Calculated properties

InGaZnO4 in P2/m, #10, Hf_In-O_i, Ga and Zn ordered in rows, charge 0, spin 1/2, on the In site with 6 O at a mean 2.19 Å, about Cs symmetry, nucleus: In with 6 O at 2.09 to 2.25 Å, 4.45 Å from the atom with the most spin, mean of 2 alike | DD-PBE0 on HSE06 geometries (remark: this charge is never the stable one; the isotropic part lacks core polarization) | isotropic ¹¹⁵In hyperfine coupling a: 12.1 MHz | axial ¹¹⁵In hyperfine coupling b (A∥ = a + 2b): 1.70 MHz